Computed values

HfSiC2 (P3m1, No. 156); optB88-vdW (remark: doubtful); CBM effective mass: 0.64 m_e
ordered In0.5Ga0.5Sb (P3m1, No. 156); PBEsol; K0: 46 GPa
EuPbS2 (R-3m, No. 166), in the YbPbS2 lattice; PBEsol; average nearest-neighbor distance ⟨dNN⟩: 2.846 angstrom; Eu-site bond length averaged over the 6 nearest neighbours: 2.819 angstrom
AuSe2NbO7 (Cmcm), on the lattice of AgSe2NbO7; HSE06; theoretical bandgap: 1.88 eV
ErMnSi (Pnma); PBE; formation energy from the elements: -0.55 eV per atom
ordered In0.5Ga0.5S, 2D form; r2SCAN; CBM effective mass: 0.23 m_e
Ba2TiSnO6 (P4/mmm), +1.6% biaxial strain in the (001) plane; PBEsol; E_strained − E_unstrained: 6.441 meV/atom; mean biaxial stress (tension positive): 4.936 GPa
Si2CO6 (C2, No. 5); LDA; theoretical minimum direct band gap: 7.511 eV
CdCr4O7 (C2/c); PBE+U; magnetic moment: 1.00 Bohr magnetons per atom
PdNiGe (P3m1); WC; mean density of states in a window of roughly ±0.2 eV centred on EF: 0.529 states/eV per atom
Zr2Ag (I4/mmm), at 6 GPa; PBEsol; ab-plane ρ × λ: 12.48 10⁻¹⁶ Ω m²; ρ0 × λ (∥ c): 10.96 10⁻¹⁶ Ω m²
ordered W0.5Mo0.5N (P3m1, No. 156); revPBE; volume: 10.3 Å³ per atom
SnPtS2Se2 (P2/m, No. 10); PBE+D3(BJ); K0: 43 GPa
SiO2 (P3121, No. 152), under biaxial strain of +3.6% in the (0001) plane; LDA; lowest zone-center optical phonon frequency (negative if imaginary): 106.5 cm⁻¹; ⟨ε∞⟩: 2.439; n_avg (long-wavelength limit, mean over directions): 1.562; birefringence (ne − no): -0.002 [experiment: unstrained SiO2 (quartz, P3121): refractive index = 1.553 (at 589.3 nm, 293 K), size of the birefringence = 0.0091 (single crystal, at 589 nm, positive uniaxial); unstrained SiO2 (α-quartz, P3121): electronic permittivity = 2.4]
3C-SiC; HSE06; theoretical minimum direct band gap: 5.751 eV [experiment: smallest direct gap = 6.0 eV (3C, 298 K)]
In2CS (P3m1), +1% biaxial strain in the (0001) plane; PBEsol; lowest zone-center optical phonon frequency (negative if imaginary): 64.90 cm⁻¹